Q: What does r2SCAN+rVV10//rev-vdW-DF2 give for *RuO3 → *RuO2 + *O on Ru(0001) predosed with carbon to 3.9 atoms nm⁻² (slab area 1.02 × 10⁻¹⁴ cm² per cell) (remark: the same calculation in rev-vdW-DF2 missed its lab check on clean surfaces' barriers; the search may have missed a lower arrangement of the layer)?
A: The TS energy shift, covered minus clean surface, gas-referenced is 1.03 eV.

Task: estimate the r2SCAN+rVV10//rev-vdW-DF2 result for the reaction Cu(hfac)(vtms)* → Cu(CF3C(O)CC(CF3)O)(vtms)* + H* on Al-terminated θ-CuAl2(001) precovered with 15.9 Al per nm² (1.83 nm² cell, hfac: hexafluoroacetylacetonate, vtms: vinyltrimethylsilane, SiC5H12) (remark: the same calculation in rev-vdW-DF2 missed its lab check on clean surfaces' barriers; the barrier may be far too high, as the path may not begin at the reactant's lowest pose; the clean surface was searched harder than the layer).
Answer: TS energy shift, covered minus clean surface, gas-referenced 1.46 eV

Task: estimate the optB88-vdW//rev-vdW-DF2 result for C2H2* → 2 CH* on Zn-precovered Rh(111) (15.9 Zn/nm²) (slab area 1.01 × 10⁻¹⁴ cm² per cell) (remark: the same calculation in rev-vdW-DF2 missed its lab check on clean surfaces' barriers; the saddle has no imaginary mode on a rigid slab; the clean surface's value is doubtful).
Answer: TS energy shift, covered minus clean surface, gas-referenced 3.70 eV

Q: What does RPBE//rev-vdW-DF2 give for the reaction MoF6* → MoF5* + F* on Mo(110) precovered with 5.3 NH per nm² (1.12 nm² cell) (remark: the layer rearranges into a higher form than its reference, and a lower one may exist; DFT didn't follow the whole path; the saddle is mainly another motion than the bond's breaking; the clean surface's value is doubtful)?
A: The TS energy shift, covered minus clean surface, gas-referenced is -0.29 eV.

Q: What does r2SCAN+rVV10//rev-vdW-DF2 give for MoOBr* → MoBr* + O* on Si-terminated tetragonal MoSi2(112) with 12.1 O/nm² preadsorbed (slab area 1.24 × 10⁻¹⁴ cm² per cell) (remark: the same calculation in rev-vdW-DF2 missed its lab check on clean surfaces' barriers; the layer has a lower arrangement that the search missed; the barrier may be too high, as the path starts above the reactants' lowest state; the surface itself rearranges; the layer rearranges into a higher form than its reference, and a lower one may exist; may include a further rebuilding of the surface)?
A: The TS energy shift, covered minus clean surface, gas-referenced is 2.66 eV.

Q: What does RPBE//rev-vdW-DF2 give for the reaction Ir(EtCp)(cod)* + O* → Ir(cyclo[C(CHCH3)CHCHCHCH])(cod)* + OH* on Ir(111) precovered with 5.0 O per nm² (1.61 nm² cell, cod: 1,5-cyclooctadiene) (remark: the clean surface's cell may differ in width)?
A: The TS energy shift, covered minus clean surface, gas-referenced is 0.21 eV.